Task: estimate the LAK on r²SCAN geometries result for an O atom (bonded to 1 In, 1 Ga and 1 Zn; 3.17 Å from the defect) at interstitial H (charge -1; as a hydroxyl; nearest metals Ga at 2.3 Å, Zn at 2.5 Å, Zn at 2.5 Å, Zn at 2.5 Å and Ga at 2.6 Å) in a-InGaZnO (In:Ga:Zn = 4:2:3) (remark: such values missed their lab check; a learned potential made the glass; it may ionize in a larger cell; metals trap two of the electrons, and in HSE06 such forms are almost never as stable as charge +1).
Answer: quadrupole coupling C_Q of ¹⁷O 5.27 MHz

Task: estimate the r²SCAN + SOC + Boltzmann transport with a constant mean free path result for Lu3Cu4Ge4 [Immm] (r2SCAN structure, axes a < b < c) (remark: the same calculation in r2SCAN missed its lab check; a component's sign depends on the scattering that is assumed; so anisotropic that a polycrystal's value can lie far from the mean).
Answer: ordinary weak-field Hall coefficient at 295 K (negative if electron-like) (field along a) 5.10 ×10⁻¹⁰ m³/C, ordinary weak-field Hall coefficient at 295 K (negative if electron-like) (field along b) 4.94 ×10⁻¹⁰ m³/C, ordinary weak-field Hall coefficient at 295 K (negative if electron-like) (field along c) 10.7 ×10⁻¹⁰ m³/C and ordinary weak-field Hall coefficient at 295 K (negative if electron-like) (averaged over directions) 6.90 ×10⁻¹⁰ m³/C

Task: estimate the transition-state theory with Eckart tunneling on ωB97M-V//ωB97X-D3(BJ) result for the gas-phase oxidative addition RhCp(CO) + CH3CH2I → Rh(C2H5)CpI(CO) (remark: this method missed its lab check on rates; overstated, as the saddle lies below the reactants; may be far slower at low pressure; backside and radical paths weren't searched).
Answer: log10 of the rate constant in cm³ molecule⁻¹ s⁻¹ (100 °C, high-pressure limit) -13.9, log10 of the rate constant in cm³ molecule⁻¹ s⁻¹ (200 °C, high-pressure limit) -14.2, log10 of the rate constant in cm³ molecule⁻¹ s⁻¹ (300 °C, high-pressure limit) -14.4 and log10 of the rate constant in cm³ molecule⁻¹ s⁻¹ (400 °C, high-pressure limit) -14.5

Q: What does r²SCAN on HSE06 geometries give for Mn on Ga's site in InGaZnO4 [P2/m] (Ga and Zn ordered in rows, charge 0, spin 2, about Cs symmetry)?
A: The net spin on all the Ga atoms is 0.02 electrons, the net spin on all the In atoms is 0.01 electrons, the net spin on all the Mn atoms is 3.71 electrons, the net spin on all the O atoms is 0.23 electrons and the net spin on all the Zn atoms is 0.03 electrons.

Task: estimate the a collision-limit estimate on CCSD(T)//PBE0-D3(BJ) result for the gas-phase reaction Zr(NMe2)3(OiPr) → Zr(NMe2)2(OiPr) + NMe2 (remark: not checked against measurements).
Answer: log10 of an upper bound on the high-pressure rate constant in s⁻¹ (200 °C) -20.9, log10 of an upper bound on the high-pressure rate constant in s⁻¹ (300 °C) -13.8 and log10 of an upper bound on the high-pressure rate constant in s⁻¹ (400 °C) -8.8

Task: estimate the r²SCAN-D4//ωB97X-D3(BJ) result for the homogeneous gas reaction in which Pt(CH₃)₂(CO)₂ and SiH₂Cl₂ swap ligands to yield Pt(CH₃)Cl(CO)₂ and SiH₂ClCH₃ (remark: not checked against measurements; part of the path wasn't followed, so the barrier may be higher).
Answer: activation enthalpy at 298 K (from separated reactants, singlet path) 167.6 kJ/mol

Task: estimate the optB88-vdW//rev-vdW-DF2 result for TaNCl adsorbed on the N-terminated (101̄1) surface of ε-TaN (remark: the same calculation in rev-vdW-DF2 missed its lab check).
Answer: formation energy (against Ta(s), HCl(g), NH3(g) and H2(g)) -3.25 eV

Q: What does ωB97M-V without VV10//ωB97X-D3(BJ) give for gaseous SnCl2I (name: dichloroiodotin)?
A: The dipole moment is 2.00 D.

Task: estimate the HSE06 ΔSCF on r²SCAN+rVV10 geometries result for an F atom (bonded to Si of the surface) of reacted SiF4 (split into F3Si (on O) and F (on Si)) on dried amorphous SiO2, with strained, exposed Si and 1.4 free OH per nm² (coverage 0.69 per nm²) (remark: not checked against measurements; one small patch, and a learned potential made the glass; the surface is metastable, as it has a lower form; other products may be lower).
Answer: core-level F 1s binding-energy shift (relative to F bonded to Si in gaseous SiF4) -1.82 eV

Q: What does r²SCAN+rVV10 give for the reaction H* + H* → H2(g) (recombinative desorption) at neighbouring atoms of two dimers in one row (Ge-H and Ge-H) on otherwise clean 2×1-reconstructed Ge(001) under an in-plane strain of +1.5% (surface supercell of 2.64 nm²)?
A: The H-H distance at the transition state (a bond that the reaction forms) is 1.07 Å, the Ge-H distance at the transition state (a bond that the reaction breaks, shorter of two) is 1.82 Å, the Ge-H distance at the transition state (a bond that the reaction breaks, longer of two) is 1.83 Å and the lower bound on the transition state's imaginary frequency is 1090 cm-1.

Task: estimate the optB88-vdW//rev-vdW-DF2 result for the elementary step CHCHCCH* + O* → CHCCHC* + OH* on Ru(101̄1) (remark: not checked against measurements).
Answer: reaction energy (each species adsorbed separately) 0.34 eV

Task: estimate the r²SCAN ΔSCF on r²SCAN+rVV10 geometries result for a Cl atom (bonded to Mo) of intact adsorbed MoO2Cl2 on hydroxylated (1̄11) face of monoclinic-phase HfO₂ bearing 2.3 terminal and 2.3 bridging OH groups per square nanometer (adsorption density 0.76 nm⁻²) (remark: not checked against measurements).
Answer: core-level Cl 2p3/2 binding-energy shift (relative to Cl bonded to Mo in gaseous MoO2Cl2) -2.51 eV, initial-state part of the Cl 2p3/2 shift (relative to Cl bonded to Mo in gaseous MoO2Cl2) -1.24 eV and final-state (screening) part of the Cl 2p3/2 shift (relative to Cl bonded to Mo in gaseous MoO2Cl2) -1.27 eV

Task: estimate the HISS result for a Si dangling bond (backed by three Si, a centre of the Pb family) near the interface of Si(001)/SiO₂ interface, model 2 (1.1 Å into Si from interface 1, EF = E_VBM(Si), H₂ molecule reference) (remark: one site in one model; not checked against measurements).
Answer: formation energy from the H-passivated site (charge +1) 1.15 eV, formation energy from the H-passivated site (charge 0) 1.15 eV and formation energy from the H-passivated site (charge -1) 2.46 eV

Q: What does B2GP-PLYP-D3(BJ)//ωB97X-D3(BJ) give for gaseous Ru(OMe)2 (name: dimethoxoruthenium) (remark: not checked against measurements)?
A: The vertical ionization energy is 8.17 eV, the vertical electron affinity is 1.36 eV, the adiabatic electron affinity is 1.50 eV and the anion vertical detachment energy is 1.64 eV.

Q: What does rev-vdW-DF2//r²SCAN+rVV10 give for the reaction HBr(g) → Br(surface) + 1/2 H2(g) on initially bare Si(100), with buckled dimers (p(2×2)), after adsorbing 10.2 Br per nm² (1.18 nm² cell) (remark: r2SCAN+rVV10 missed its lab check on metals; a rebuilt layer, which a real surface needn't reach)?
A: The mean reaction energy (from zero up to this coverage) is -1.30 eV.

Q: What does PW6B95-D3(BJ)//ωB97X-D3(BJ) give for the reaction of WCl₆ with N₂H₄ to form W(NH₂NH)Cl₅ and HCl in the gas phase (remark: the same calculation in ωB97M-V missed its lab check on transition metals' reaction enthalpies)?
A: The reaction enthalpy at 298 K is -50.5 kJ/mol.